{"formula": "Al3B8Mg", "sg": "Pmmm", "case": "+3.6% biaxial (001) strain at constant perpendicular cell length", "xc": "PET-MAD-S 1.6 (machine-learned potential)", "energy relative to the unstrained cell [meV/atom]": 28.91, "mean in-plane stress, positive in tension [GPa]": 14.14}
{"formula": "Ba2O6TiZr", "sg": "Pmm2", "case": "uniaxially strained by -1.6% along [100]", "xc": "PET-OMat-S (machine-learned potential)", "energy relative to the unstrained cell [meV/atom]": 2.782, "uniaxial stress, positive in tension [GPa]": -3.863}
{"formula": "Mg6SeTe5", "sg": "P3m1", "case": "shear strain of +5.4% between the [1-100] and [0001] directions", "xc": "MACE-MPA-0 (machine-learned potential)", "energy relative to the unstrained cell [meV/atom]": 3.262, "shear stress [GPa]": 0.594}
{"formula": "Sn2SSe", "sg": "P4/mmm", "case": "+0.8% uniaxial strain along [100]", "xc": "SevenNet-0 (machine-learned potential)", "energy relative to the unstrained cell [meV/atom]": 0.185, "uniaxial stress, positive in tension [GPa]": 0.286}
{"formula": "Cr2O6RbY", "sg": "P4/mmm", "case": "uniaxially strained by -2.4% along [100]", "xc": "RPBE", "remark": "doubtful: it includes the strain energy of another functional's geometry", "energy relative to the unstrained cell [meV/atom]": 7.116}
{"formula": "Ga3Al2N5", "sg": "I-4m2", "case": "+2% uniaxial strain along [100], other dimensions held", "xc": "PET-MAD-S 1.6 (machine-learned potential)", "energy relative to the unstrained cell [meV/atom]": 5.061, "uniaxial stress, positive in tension [GPa]": 7.338}
{"formula": "K10N3I", "sg": "P-6m2", "case": "+1.2% uniaxial strain along [0001]", "xc": "DFT-PBEsol", "energy relative to the unstrained cell [meV/atom]": 0.486, "uniaxial stress, positive in tension [GPa]": 0.347}
{"formula": "AlAs4Ga2In", "sg": "P-4m2", "case": "uniaxially strained by -1.2% along [100]", "xc": "PET-OMAD-S+D3(BJ) (machine-learned potential)", "energy relative to the unstrained cell [meV/atom]": 0.908, "uniaxial stress, positive in tension [GPa]": -1.069}
{"formula": "TaTi3Si4", "sg": "Pmmm", "case": "+1.5% uniaxial strain along [100]", "xc": "PET-OMat-S (machine-learned potential)", "energy relative to the unstrained cell [meV/atom]": 1.438, "uniaxial stress, positive in tension [GPa]": 2.057}
{"formula": "Al4CdO7", "sg": "C2/c", "case": "uniaxially strained by +1.2% along [100]", "xc": "rSCAN", "energy relative to the unstrained cell [meV/atom]": 0.628, "uniaxial stress, positive in tension [GPa]": 1.619}
{"formula": "Ge3Sb2Se3Te3", "sg": "C2/m", "case": "+1.6% (001) biaxial strain", "xc": "MACE-MPA-0 (machine-learned potential)", "energy relative to the unstrained cell [meV/atom]": 3.735, "mean in-plane stress, positive in tension [GPa]": 1.316}
{"formula": "hexagonal BaS3Ti", "sg": "P63/mmc", "case": "+1% [1-100] uniaxial strain, lateral dimensions fixed", "xc": "DFT-PBE", "energy relative to the unstrained cell [meV/atom]": 0.422, "uniaxial stress, positive in tension [GPa]": 0.749}